DFT results

[PET-OMat-S+D3(BJ) (machine-learned potential)] InGaPSb [P2221, No. 17], +2% biaxial strain in the (001) plane: E(ε) − E(0) = 5.072 meV atom⁻¹, mean in-plane stress σ_∥ (positive = tensile) = 1.441 GPa
[HSE06@PBE] PbZnSe2 [I-42d, No. 122]: theoretical band-gap energy = 1.54 eV
[MACE-MPA-0 (machine-learned potential)] LiTaO2 [P63/mmc, No. 194]: stiffness matrix element C44 = 72.28 GPa, ν_VRH = 0.262, isotropic aggregate V_P = 5.712 km/s, polycrystalline transverse sound velocity = 3.244 km/s, elastic-constant Debye temperature T_D = 500.7 K
[HSE06] PbSbSe2I [C2/m, No. 12], at 3 GPa: d_max from I to its first coordination shell = 3.138 Å, ΔV/V_0 = -8.975 %
[HSE06] MgCd3SeTe3 [Amm2]: cell volume per atom = 33.3 A^3/atom
[HSE06] Ga2Al5P7 [R3m, No. 160]: cell length a = 3.865 Å, c-axis lattice parameter = 66.27 Å, mass density = 2.854 g/cm3, mean distance to the closest neighbouring atom = 2.366 Å, distance from phosphorus to the closest atom in its first coordination shell = 2.365 Å, d_max from P to its first coordination shell = 2.370 Å
[WC+SOC] NaIn2I3 [Immm, No. 71]: theoretical band-gap energy = 1.52 eV
[rVV10] C2H6Cl2STe [P21, No. 4] (remark: doubtful): hole effective mass (harmonic mean over directions) = 4.776 m_e
[PBEsol] MnIn2SnO6 [R3, No. 146], +3% biaxial strain in the (10-10) plane: total magnetic moment per atom = 0.49 μB/atom
[PBEsol+DMFT] NiGe2 [C2/m], +3% uniaxial strain along [100]: highest long-lived on-site d-electron moment in the paramagnetic (PM) phase = 0.041 μ_B, maximum equal-time d-shell moment = 0.998 μ_B, quasiparticle mass enhancement factor m*/m_b = 1.116
[HSE06] Al7P2As3Sb2 [Cm, No. 8], on the lattice of Ga7P2As3Sb2: theoretical band-gap energy = 1.28 eV
[PBEsol] Sm4SbSe3 [I4/mmm, No. 139]: cell length a = 6.066 Å, c-axis lattice parameter = 12.10 Å, mass density = 7.160 g/cm3, mean distance to the closest neighbouring atom = 2.998 Å, distance from selenium to the closest atom in its first coordination shell = 2.950 Å, d_max from Se to its first coordination shell = 3.034 Å
[r2SCAN] MoNiCu5 [Cm, No. 8]: density of states within about 0.2 eV of the Fermi energy = 0.694 states/eV per atom
[PET-MAD-S 1.6 (machine-learned potential)] Pt2Ge3Se5 [R-3m, No. 166]: cell volume per atom = 19.9 A^3/atom
[LDA] ZrTe2 [P63mc], +2.4% uniaxial strain along [11-20]: density of states within about 0.2 eV of the Fermi energy = 0.336 states/eV per atom
[r2SCAN] YIrGe2 [Cmcm], on the lattice of YCoGe2: theoretical band-gap energy = 0.00 eV
[r2SCAN] CsBi4Te6 [C2/m, No. 12], +2% biaxial strain in the (100) plane: electron effective mass = 0.31 m_e
[r2SCAN] Ga8N2AsP3Sb2 [C2, No. 5]: median optical transition energy E_med = 4.210 eV
[PBEsol+D3(BJ)] CS14 [R-3m, No. 166] (remark: without LO-TO splitting): highest Γ-point phonon frequency = 1523 cm⁻¹
[MN15-L] Mg2NbO3 [P-3m1, No. 164], on the lattice of Mg2VO3: density of states within about 0.2 eV of the Fermi energy = 0.150 states/eV per atom
[LDA] Ag2Sc2Te3Se [Pc]: electron effective mass = 1.09 m_e
[PBEsol] YRu3Ni2 [P6/mmm, No. 191]: cell volume per atom = 15.0 A^3/atom
[r2SCAN] Pd2AgCu3 [P4/mmm, No. 123]: bulk modulus B = 154 GPa
[PBEsol] TaNbN [Cm], -0.75% biaxial strain in the (001) plane: density of states within about 0.2 eV of the Fermi energy = 0.365 states/eV per atom, mean in-plane stress σ_∥ (positive = tensile) = -3.581 GPa